Calculated properties

r2SCAN+rVV10 and r2SCAN gives orthorhombic SrB2Se6 (space group Cmc2_1, no. 36) a single-crystal elastic constant C44 of 7.0 GPa, a single-crystal elastic constant C55 of 5.1 GPa and a single-crystal elastic constant C66 of 29.8 GPa.
DFT (r2SCAN) predicts that hexagonal SrBi4Si3O13 (space group P6_3, no. 173) has a single-crystal elastic constant C11 of 157 GPa, a single-crystal elastic constant C12 of 47.7 GPa, a single-crystal elastic constant C13 of 41.9 GPa, a single-crystal elastic constant C33 of 124 GPa and a single-crystal elastic constant C44 of 43.4 GPa.